DFT results

r2SCAN+rVV10 predicts that the ligand transfer O* + SiF4 → O-SiF3* + F*, which hands F to a top Zn atom (originally bonded to 3 O) on clean w-ZnO(101̄0) (simulation cell with a 1.34 nm² cross-section parallel to the surface) (remark: the saddle covers only a later part of the step) has a r(F-Zn) at the TS, bond formed of 2.36 Å, a r(Si-O) at the TS, bond formed of 1.62 Å, an interatomic Si-F distance in the activated complex (bond cleaved by the reaction) of 2.48 Å and a minimum possible magnitude of the TS imaginary frequency of 103 cm^-1.